wurtzite AlN (P63mc), Se on N's site, charge 0, spin 1/2, about Cs symmetry, nucleus: Al with 4 N at 1.88 to 1.92 Å, 3.27 Å from the atom with the most spin; DFT-HSE06 (remark: the isotropic part lacks core polarization); ²⁷Al isotropic hyperfine coupling constant 45.4 MHz; b(²⁷Al) = (A_∥ − A_iso)/2 1.39 MHz